Calculated properties

Compound, Symmetry, Functional, Remark, Isotropic aggregate VS [km/s], θD from elastic constants [K]
Ba₃Hf₂P₆Zr, C2/m, DFT-r2SCAN, -, 2.868, 325.0
CN₃SiTi₅, Imm2, DFT-PBEsol, -, 4.816, 725.2
ordered Ta₀.₅Nb₀.₅Mo₅, C2/m, DFT-r2SCAN, -, 3.333, 440.4
Ga₂Mn₅Zn, I4/mmm, DFT-PBEsol, doubtful, 3.214, 461.1
CoFeSb₂Ti₂, R3m, DFT-r2SCAN, doubtful, 3.135, 401.8
ordered Cs₀.₇₅K₀.₂₅Au, Im3̄m, DFT-PBEsol, -, 1.075, 109.1
Cd₂NbO₇Ta, Cm, SevenNet-l3i5 (machine-learned potential), -, 2.122, 282.3
AuCa₈Pd₅Zn₂, Fmm2, MACE-MPA-0 (machine-learned potential), -, 2.039, 232.0
La₈P₄S₂Se, C2/m, PET-OMat-S (machine-learned potential), -, 2.518, 272.9
CoMnNi₁₀Pd₂Pt₂, I4/mmm, MACE-MPA-0 (machine-learned potential), -, 2.788, 401.7
Al₃As₂PS₃Zn₃, Cm, PET-OMat-S (machine-learned potential), -, 3.239, 385.9
Bi₃Ca₄O₁₄Sb, C2/m, SevenNet-0 (machine-learned potential), -, 3.141, 428.3
Sc2LiAgSe4, Ima2, PET-OMat-S (machine-learned potential), -, 2.281, 272.0
Ag₃Al₄Cu₂, Fmm2, PET-OMat-S (machine-learned potential), -, 1.998, 269.3
TaNb2Si2, P4/mbm, DFT-PBEsol, -, 3.711, 492.0
Hf₃N₄V, Pm3̄m, SevenNet-l3i5 (machine-learned potential), not the ground state, 2.979, 444.1